First-principles data

According to r2SCAN+rVV10 shifted to the HSE06 gap, C4H8N6 (space group P2_1/c, no. 14) has a principal refractive index at 589 nm (25° from a) of 1.58, a n at 589 nm along the indicatrix axis 16° from the crystallographic c axis of 1.82 and a refractive index along the b axis at 589 nm of 1.87.